DFT results

Formula	Symmetry	System	Method	Remark	Result
W3MoS8	-	sheet, +2% uniaxial strain in its plane, at right angles to a shortest lattice vector, other dimensions held	MACE-MPA-0 (machine-learned potential)	-	E_strained − E_unstrained 5.084 meV per atom; σ2D (uniaxial, tensile positive) 2.704 N/m
ErK3I6	Fm-3m, no. 225	-	PET-OMat-S (machine-learned potential)	-	lowest q = 0 optical phonon frequency ν_opt (minus sign if imaginary) -48.71 cm-1
ordered WTe0.75S1.25	-	2D sheet, -1.5% equibiaxial in-plane strain	GGA-PBEsol	-	DOS within ~0.2 eV of EF 0.272 states/eV per atom; E_strained − E_unstrained 7.170 meV per atom; average in-plane stress σ2D (+ tensile, − compressive) -2.170 N/m
MgZnO2	C2/m	-1% uniaxial strain along [001]	rigid-ion Morse (force field)	-	E_strained − E_unstrained 0.802 meV per atom; tension-positive uniaxial stress -2.769 GPa
Mo4SSe7	P3m1	-1.2% biaxial strain in the (0001) plane	GFN1-xTB (tight binding)	doubtful: it relaxed to a cell whose proportions differ from the given one's by over 8%	V/N 19.5 Å³ per atom
BiVCdO6	P-1, no. 2	at the lattice parameters of CdTaVO6	PBEsol0	-	calculated Eg^dir 2.907 eV
ZnVAs	C2, no. 5	-	MACE-MPA-0 (machine-learned potential)	-	bulk modulus K 117 GPa
Hf3ZrS8	C2/m	+1% uniaxial strain along [001]	rev-vdW-DF2	doubtful	CBM effective mass 0.57 m_0
PbHfBa2O6	P4/mmm, no. 123	-	PET-MAD-S 1.6 (machine-learned potential)	-	elastic modulus C44 78.57 GPa
Hf5C4N	R-3m, no. 166	(0001) plane strained biaxially by +2.4%	r2SCAN meta-GGA	doubtful: two programs disagree under PBEsol	E_strained − E_unstrained 24.02 meV per atom
TiZrBa2O6	Fm-3m, no. 225	(001) plane strained biaxially by +1.5%	GGA-PBE	-	V/N 14.3 Å³ per atom
MoVTe2	P-3m1, no. 164	at the lattice parameters of VMoSe2	GGA-PBE	doubtful	mean nearest-neighbor separation 2.532 Å; mean Te-site bond distance (CN = 6) 2.557 Å